Computed values

Q: What does DFT-r2SCAN give for InGa2Sn2 in P4/mbm?
A: The imaginary part of the interband dielectric function at 0.5 eV is 173, the imaginary part of the interband dielectric function at 0.75 eV is 85, the imaginary part of the interband dielectric function at 1 eV is 75, the imaginary part of the interband dielectric function at 1.25 eV is 70, the imaginary part of the interband dielectric function at 1.5 eV is 53 and the imaginary part of the interband dielectric function at 2 eV is 24.

Task: estimate the r²SCAN+rVV10 result for rhombohedral CaUAs2 in R-3m.
Answer: electron density-of-states effective mass 3.9 m_0, electron effective density of states (Nc) at 300 K 2e+20 cm^-3, splitting between the lowest CB and the next like-spin CB 0.00 eV, hole effective mass 3.2 m_0, mh* (DOS) 4.7 m_0 and Nv at 300 K 2.6e+20 cm^-3

Q: What does r²SCAN+U+rVV10 give for monoclinic Fe2TcBr8 in C2/m?
A: The theoretical minimum direct band gap is 1.25 eV.

Q: What does r²SCAN+rVV10 give for Sr2HgAsP in Cmc21?
A: The average QTAIM atomic volume of Sr is 20.1 Å3, the average QTAIM atomic volume of Hg is 26.6 Å3, the average QTAIM atomic volume of As is 35.8 Å3 and the average QTAIM atomic volume of P is 34.8 Å3.

Q: What does r²SCAN+rVV10 give for K3ScS3 in C2/m?
A: The electron density-of-states effective mass is 3.5 m_0, the electron effective density of states (Nc) at 300 K is 1.6e+20 cm^-3, the CB1–CB2 separation is 0.73 eV, the hole effective mass is 6.9 m_0, the mh* (DOS) is 8.1 m_0 and the Nv at 300 K is 5.7e+20 cm^-3.

Q: What does DFT-r2SCAN give for tetragonal TaW4Ir5 in P4/mmm?
A: The rigidity modulus is 189 GPa, the elastic modulus (E) is 481 GPa, the Poisson's ratio σ is 0.27, the crystallographic density Dx is 20.7 g cm⁻³, the inverse volume compressibility is 346 GPa and the universal anisotropy index A^U is 0.72.

Task: estimate the DFT-r2SCAN result for clinocervantite (SbO2).
Answer: stiffness matrix element C44 107 GPa, stiffness matrix element C55 78.5 GPa, stiffness matrix element C66 62.5 GPa, stiffness matrix element C15 -28.6 GPa, stiffness matrix element C25 -4.3 GPa and stiffness matrix element C35 -54.9 GPa

Q: What does r²SCAN+rVV10 give for rhombohedral PdTe in R-3m?
A: The Drude plasma frequency is 6.30 eV, the rms band velocity at the Fermi level is 8.45 ×10⁵ m/s, the bulk resistivity × electron mean free path is 10.8 ×10⁻¹⁶ Ω m², the minimum plasma frequency is 5.19 eV, the largest intraband plasma frequency is 6.79 eV and the resistivity scaling figure of merit ρλ for the best axis is 9.39 ×10⁻¹⁶ Ω m².

Task: estimate the r²SCAN+U result for monoclinic K2WF6 in C2/m.
Answer: antiferromagnetic transition temperature 2.4 K, molecular-field ordering temperature 3.6 K, Curie–Weiss θ -3.7 K, magnon band width 0.94 meV, highest magnon speed 0.50 km s⁻¹ and magnon velocity (minimum) 0.26 km s⁻¹

Q: What does DFT-HSE06 give for monoclinic CuInHfS3 in P21/m?
A: The theoretical minimum direct band gap is 1.35 eV, the theoretical electronic band gap Eg with SOC included is 1.34 eV and the theoretical lowest direct energy gap with spin–orbit effects is 1.35 eV.

Q: What does DFT-r2SCAN give for orthorhombic Ag3InGa2 in Pmmn?
A: The Bader partial charge averaged over Ag sites is -0.17 e, the Bader partial charge averaged over In sites is 0.34 e and the Bader partial charge averaged over Ga sites is 0.09 e.

Task: estimate the r²SCAN+rVV10 result for C25H24AgN8O3P in P1.
Answer: rigidity modulus 4.5 GPa, elastic modulus (E) 11.9 GPa, Poisson's ratio σ 0.34, crystallographic density Dx 1.63 g cm⁻³, inverse volume compressibility 11.5 GPa and universal anisotropy index A^U 1.7

Q: What does r²SCAN + spin-orbit coupling give for tetragonal Cr5Ir in P4/mmm?
A: The orbital magnetic moment of iridium with spins along c is -0.144 μ_B and the Ir orbital magnetic moment (spin quantization axis along [110]) is -0.138 μ_B.

Q: What does r²SCAN+rVV10 give for BaAs2Se4 in Cc?
A: The bulk modulus is 24 GPa.

Task: estimate the DFT-r2SCAN result for tetragonal CoRh2Ir9 in P4/mmm (remark: metallic, and in good metals electrons carry most of the heat).
Answer: B/G ratio 1.65, longitudinal sound velocity 5.58 km s⁻¹, shear sound velocity 3.23 km s⁻¹, average sound velocity 3.59 km s⁻¹, θD 444 K and minimum phonon thermal conductivity 1.2 W/(m·K)

Q: What does DFT-r2SCAN give for Ti2NiSb in P21/m?
A: The electric field gradient Vzz at Ni is -4.09 ×10²¹ V/m², the asymmetry parameter of the electric field gradient at Ni is 0.70, the Ni quadrupolar coupling magnitude is 16.0 MHz, the highest Ni NQR frequency is 8.65 MHz, the electric field gradient Vzz at Sb is 2.22 ×10²¹ V/m² and the asymmetry parameter of the electric field gradient at Sb is 0.94.

Q: What does r²SCAN+U give for CoSiO3 orthopyroxene?
A: The Bader partial charge averaged over Co sites is 1.44 e, the Bader partial charge averaged over Si sites is 3.32 e and the Bader partial charge averaged over O sites is -1.59 e.

Q: What does r²SCAN+rVV10 give for monoclinic Tl4Br3F2 in C2/m?
A: The electric field gradient Vzz at F is 2.52 ×10²¹ V/m² and the asymmetry parameter of the electric field gradient at F is 0.14.

Task: estimate the r²SCAN+U result for MnGa2O4 in Fd-3m.
Answer: Mn 3d orbital occupancy per atom 5.2, band center ε_3d − E_VBM of occupied Mn states -1.92 eV, Ga 4s orbital occupancy per atom 0.5, band center ε_4s − E_VBM of occupied Ga states -6.44 eV, Ga 4p orbital occupancy per atom 0.7 and band center ε_4p − E_VBM of occupied Ga states -4.40 eV

Q: What does r²SCAN+rVV10 shifted to the HSE06 gap give for monoclinic InAlTe3 in P21/c?
A: The theoretical absorption onset relative to the band gap is 0.49 eV, the direct absorption edge (α = 10 μm⁻¹) is 2.14 eV, the optical absorption coefficient for vertical transitions at a wavelength of 589 nm is 8.7 per μm and the ideal solar conversion efficiency of a 0.5 micron thick PV cell without phonon-assisted absorption is 20.3 %.

Task: estimate the DFT-r2SCAN result for Ta5VMo6 in Immm.
Answer: absorption cross section per unit volume of a small sphere in water from 400 to 700 nm 13 μm²/μm³ and absorption cross section per unit volume of a small sphere in water from 700 to 1350 nm 4.2 μm²/μm³

Q: What does DFT-HSE06 give for Li3CoMnO5 in C2/m?
A: The theoretical minimum direct band gap is 3.75 eV.

Task: estimate the r²SCAN+rVV10 result for trigonal Cs2GdYTe4 in P-3m1.
Answer: effective mass of conduction electrons within the a–b plane 0.52 m_0 and effective mass of electrons along the crystallographic c axis 0.64 m_0

Q: What does r²SCAN+rVV10 shifted to the HSE06 gap give for triclinic C28H28CdCl2N8 in P-1?
A: The index of refraction at 27° to the b-axis for a wavelength of 589 nm is 1.71, the refractive index n at 32° from [100] (λ = 589 nm) is 1.80 and the refractive index (589 nm, 5° from c) is 1.82.